hydroxylated monoclinic HfO₂(001) with 7.6 μ-OH per nm², after adsorbing 1.9 HCl/nm², reaction HCl(g) → HCl(surface, split or whole), 1.05 nm² cell
functional: HSE06//r2SCAN+rVV10
remark: not checked against measurements
average reaction energy from zero to this coverage: -1.39 eV
ΔEr averaged over the coverage interval starting at 0.9 nm⁻² and ending at this coverage: -1.43 eV

Pt(111) surface carrying 1.2 adsorbed hydrogen atoms per nm², with no termination before adsorption, reaction H(g) → H(surface), 0.80 nm² cell
functional: r2SCAN+rVV10
remark: this method missed its lab check; r2SCAN+rVV10's magnetism here may be an artefact
average reaction energy from zero to this coverage: -2.93 eV

NiAl(110) slab, initially bare, with I surface coverage of 13.0 atoms per square nanometre, reaction 1/2 I2(g) → I(surface), 0.92 nm² cell
functional: r2SCAN+rVV10
remark: this method missed its lab check; a rebuilt layer, which a real surface needn't reach
average reaction energy from zero to this coverage: -0.94 eV
ΔEr averaged over the coverage interval starting at 8.7 nm⁻² and ending at this coverage: -0.02 eV

rearranged form of bare C54-TiSi2(001), after adsorbing 7.7 H per nm², reaction H(g) → H(surface), 1.57 nm² cell
functional: rev-vdW-DF2//r2SCAN+rVV10
remark: not checked against measurements; a rebuilt layer, which a real surface needn't reach
average reaction energy from zero to this coverage: -2.61 eV

hydroxylated β-Ga₂O₃(010) (terminal OH: 5.8 nm⁻², bridging OH: 5.8 nm⁻²) after 8.7 OH → Br substitutions per nm², reaction OH(surface) + 1/2 Br2(g) → Br(surface) + 1/2 O2(g) + 1/2 H2(g), 1.37 nm² cell
functional: r2SCAN+rVV10
remark: not checked against measurements; a rebuilt layer, which a real surface needn't reach
average reaction energy from zero to this coverage: 1.75 eV

Ag(100) surface carrying 0.8 adsorbed bromine atoms per nm², with no termination before adsorption, reaction 1/2 Br2(g) → Br(surface), 1.33 nm² cell
functional: RPBE//r2SCAN+rVV10
remark: r2SCAN+rVV10 missed its lab check
average reaction energy from zero to this coverage: -1.29 eV

initially bare Si0.5Ge0.5(100), with buckled dimers (p(2×2)), after adsorbing 9.8 F per nm², reaction HF(g) → F(surface) + 1/2 H2(g), 1.23 nm² cell
functional: HSE06//r2SCAN+rVV10
remark: r2SCAN+rVV10 missed its lab check on metals; a rebuilt layer, which a real surface needn't reach; one random arrangement of the alloy
average reaction energy from zero to this coverage: -1.50 eV

hydroxylated α-Al₂O₃(0001) with 15.3 bridging OH/nm², after adsorption of 2.9 HF/nm², reaction HF(g) → HF(surface, split or whole), 1.37 nm² cell
functional: RPBE//r2SCAN+rVV10
remark: not checked against measurements; a rebuilt layer, which a real surface needn't reach
average reaction energy from zero to this coverage: -1.08 eV
ΔEr averaged over the coverage interval starting at 1.5 nm⁻² and ending at this coverage: -1.09 eV

rearranged form of amorphous Si3N4 with F and NH, after replacing 5.2 N per nm² by 3 F each, reaction N(surface) + 3 HF(g) → 3 F(surface) + NH3(g), 1.16 nm² cell
functional: r2SCAN+rVV10
remark: not checked against measurements; a rebuilt layer, which a real surface needn't reach; its edge-sharing tetrahedra may be unusually reactive; one patch of a glass that a learned potential made
average reaction energy from zero to this coverage: -3.55 eV
ΔEr averaged over the coverage interval starting at 3.4 nm⁻² and ending at this coverage: -2.80 eV

initially bare Ru(0001), after adsorbing 5.3 S per nm², reaction H2S(g) → S(surface) + H2(g), 0.76 nm² cell
functional: r2SCAN+rVV10
remark: this method missed its lab check
average reaction energy from zero to this coverage: -2.67 eV

Cu(110) surface carrying 1.4 adsorbed chlorine atoms per nm², with no termination before adsorption, reaction Cl(g) → Cl(surface), 0.72 nm² cell
functional: RPBE//r2SCAN+rVV10
remark: r2SCAN+rVV10 missed its lab check
average reaction energy from zero to this coverage: -3.13 eV

OH/H-terminated Si(100)-(2×1), one OH and one H per dimer with the OH all on one side of the row, with 2.5 OH per nm² replaced by Cl, reaction OH(surface) + 1/2 Cl2(g) → Cl(surface) + 1/2 O2(g) + 1/2 H2(g), 1.18 nm² cell
functional: rev-vdW-DF2//r2SCAN+rVV10
remark: r2SCAN+rVV10 missed its lab check on metals
average reaction energy from zero to this coverage: 1.35 eV

F-substituted GaN(0001) (5.7 NH₂ replaced per nm², top Ga initially 75% NH₂-capped and 25% NH₃-capped), reaction NH2(surface) + HF(g) → F(surface) + NH3(g), 1.05 nm² cell
functional: RPBE//r2SCAN+rVV10
remark: not checked against measurements; the polar slab has an unscreened field
average reaction energy from zero to this coverage: -1.25 eV
ΔEr averaged over the coverage interval starting at 2.9 nm⁻² and ending at this coverage: -1.11 eV

HF-adsorbed fluorinated w-ZnO(101̄0) (rearranged, with surface F, 4.5 HF/nm²), reaction HF(g) → HF(surface, split or whole), 1.34 nm² cell
functional: r2SCAN+rVV10
remark: not checked against measurements; a rebuilt layer, which a real surface needn't reach
average reaction energy from zero to this coverage: -1.32 eV
ΔEr averaged over the coverage interval starting at 3.0 nm⁻² and ending at this coverage: -1.24 eV

initially bare bixbyite In2O3(111), after replacing 5.1 O per nm² by S, reaction O(surface) + H2S(g) → S(surface) + H2O(g), 1.78 nm² cell
functional: rev-vdW-DF2//r2SCAN+rVV10
remark: not checked against measurements
average reaction energy from zero to this coverage: -0.97 eV
ΔEr averaged over the coverage interval starting at 3.4 nm⁻² and ending at this coverage: -0.66 eV

fluorinated MgO(111), with 13.1 bridging F per nm², after replacing 6.6 O per nm² by 2 F each, reaction O(surface) + F2(g) → 2 F(surface) + 1/2 O2(g), 0.92 nm² cell
functional: HSE06//r2SCAN+rVV10
remark: not checked against measurements; a rebuilt layer, which a real surface needn't reach
average reaction energy from zero to this coverage: -4.87 eV